C on N's site in wurtzite AlN [P63mc] (charge +2, spin 1/2, about Cs symmetry, nucleus: C with 1 N at 1.59 Å and 4 Al at 1.95 to 2.30 Å, part of the defect and with the most spin) was studied in r2SCAN on HSE06 geometries (remark: this charge is never the stable one; the ground state is unsure), where its net spin on the atom (in its Voronoi cell) equals 0.603 electrons.
GeH$_2$(SiH$_3$) → GeH$_2$ + SiH$_3$ (gas phase) was studied in PBE0-D3(BJ)//ωB97X-D3(BJ) (remark: not checked against measurements), where its bond dissociation energy at 0 K equals 2.15 eV.
An N atom (in C3H10NOSi; bonded to 2 C and Si; accepting an H bond from O) of the adsorbed product of the step O-SiMe2(NMe2)* + H2O → O-SiMe(NMe2)(OH)* + CH4 (earlier: SiMe2(NMe2)2 binds at O-H and loses NMe2 as HNMe2) on α-cristobalite SiO$_2$(101) surface with 4.9 single silanol groups per nm² (adsorbed at a surface density of 0.61 × 10¹⁴ per cm²) was studied in PBEsol ΔSCF on r2SCAN+rVV10 geometries (remark: its lab check passed, but had no case like this; the product may have lower forms), where its core-level N 1s binding energy (from the vacuum level of the adsorbate-free surface, calibrated to one measured line) equals 404.41 eV.
the Σ27 (115)[1-10] symmetric tilt grain boundary in rock-salt HfN was studied in PBEsol + spin-orbit coupling + Landauer transport (remark: the same calculation in r2SCAN missed its lab check on pure metals' clean boundaries), where its specific resistance equals 2.19 fΩ m², its mean electron reflection probability equals 70.1 % and its Landauer conductance per area equals 0.3200 ×10¹⁵ S/m².
SiBrI* → SiBr* + I* on Si-terminated TiSi(210) (b < c < a) was studied in harmonic transition-state theory on rev-vdW-DF2 (remark: this method missed its lab check on barriers), where its log10 of the forward rate constant in s⁻¹ (200 °C) equals 11.2, its log10 of the forward rate constant in s⁻¹ (300 °C) equals 11.5, its log10 of the forward rate constant in s⁻¹ (400 °C) equals 11.6 and its log10 of the backward rate constant in s⁻¹ (300 °C, per site at unit coverages) equals 12.5.
Within r2SCAN ΔSCF, an O atom (of a hydroxyl; neighbours Ga at 1.94 Å (which has 5 O), Ga at 2.00 Å (5 O); H at 0.971 Å; 0.97 Å from the defect) at an O vacancy holding two H (charge +2; as one H on metal and a hydroxyl; the missing O was bonded to 1 In, 1 Ga and 2 Zn; nearest metals Ga at 1.7 Å, Zn at 2.1 Å, Zn at 2.3 Å, In at 2.8 Å and Ga at 3.5 Å) in amorphous In-Ga-Zn oxide (In:Ga:Zn = 1:3:2) (remark: a learned potential made the glass; without the cell's charged background, about 0.2 eV higher per unit of positive charge) is found to have a core-level O 1s binding-energy shift (relative to its element's mean in the defect-free film) of 2.11 eV.
Within r2SCAN on r2SCAN+rVV10 geometries, a free-standing (10-10) film of 6 cation layers cut from wurtzite (P63mc) GaN (2×1 cell, with 2 HF taken up on each face per 33 Å² cell) (remark: not checked against measurements; sensitive to the arrangement of H) is found to have a magnitude of the difference between its faces' vacuum levels of 0.01 eV.
surface-bound WF$_6$ on silicon-terminated tetragonal WSi$_2$(112) was studied in rev-vdW-DF2 (remark: this method missed its lab check on binding energies), where its harmonic free energy of adsorption at 10 Pa (200 °C) equals 0.16 eV, its harmonic free energy of adsorption at 10 Pa (300 °C) equals 0.39 eV and its harmonic free energy of adsorption at 10 Pa (400 °C) equals 0.61 eV.
Within PBEsol on HSE06 geometries, an aluminum-site vacancy next to a silicon-on-aluminum substitution in alpha-Al$_2$O$_3$ (q = -1, S = 1/2, approximately C1 symmetry) is found to have a net spin on all the Al atoms of -0.01 electrons, a net spin on all the O atoms of 1.01 electrons and a net spin on all the Si atoms of 0.00 electrons.
Within r2SCAN+rVV10, rutile TiO2 with 1 Sc for Ti and 1 P for Ti in 8 formula units (lowest arrangement found, stress-free, space group Cm, the ideal rutile cell's axes a ≤ b) (remark: not checked against measurements; the cell is polar, so this may be a frozen ferroelectric's response; undoped rutile TiO2 comes out much too soft; includes local shifts around the defects) is found to have an ionic polarization from formal charges of 19.5 μC/cm².
Within r2SCAN+rVV10//rev-vdW-DF2, the dissociation step *CH$_3$CH$_2$C(O)CCHCCHCH → *CH$_3$CH$_2$C(O)CCHC + *C$_2$H$_2$ on the (110) facet of Mo (remark: not checked against measurements) is found to have a reaction energy (each species adsorbed separately) of -0.66 eV.
Within r2SCAN + Landauer transport, the L1_2 Al$_3$Sc(111)/F/L1_2 Al$_3$Sc(111) junction with 3.5 F atoms/nm² (stack given from the bottom upwards, close-packed rows parallel, two leads in alignment) (remark: this method missed its lab check on sharp joins of pure metals; an idealized interface) is found to have a specific resistance of 1.90 fΩ m², a mean electron reflection probability of 50.7 % and a Landauer conductance per area of 0.2661 ×10¹⁵ S/m².
Within HISS, a tin-on-hafnium substitution in monoclinic HfO$_2$ (total magnetic moment 1 μB for q = +1 and 0 μB for q = 0) (remark: such values missed their lab check) is found to have an effective phonon energy (charge +1, along the +1/0 configuration coordinate) of 27 meV, a relaxation energy (charge 0, from the geometry of charge +1) of 1.43 eV, a Huang Rhys factor (charge 0, from the geometry of charge +1) of 43, an effective phonon energy (charge 0, along the +1/0 configuration coordinate) of 29 meV and an emission width at 0 K (electron capture at charge +1) of 0.56 eV.
A single Al self-diffusion hop by the vacancy mechanism in intermetallic Cu$_2$Al$_3$ [P$\bar{3}$m1, #164] (Al(1a) → Al(2d) jump, d = 2.94 Å, fractional displacement (0.33, 0.67, 0.35)) was studied in r2SCAN (remark: not checked against measurements), where its energy barrier equals 0.53 eV and its energy barrier of the reverse jump equals 0.79 eV.
the aqueous-phase oxidation of GeH$_2$(OH)-SnH$_3$ (a model cluster for GeSn) with H$_2$O$_2$ at the Ge-Sn bond (one-step oxidation pathway at c$_{etchant}$ = 1 M, model with 3 additional explicit H₂O) was studied in ωB97M-V/SMD//B3LYP-D4 (remark: this method missed its lab check; probably too high, as this functional overestimates saddles with a long O-O bond), where its Gibbs energy of the transition state relative to the separated reactants (Ge-O forms, Sn-O forms, Ge-Sn breaks, O-O breaks and 2 H transfers, 25 °C) equals 153.1 kJ/mol.
Within rev-vdW-DF2, CH$_3$CC(a) → CH$_2$CC(a) + H(a) on the Cu(111) facet is found to have a C-H distance in the transition state (breaking bond) of 1.72 Å, a magnitude of the transition state's imaginary frequency (rigid slab) of 1042 cm-1, a net Bader charge on the adsorbate in the transition state of -0.70 e and a zero-point correction to the forward barrier of -0.19 eV.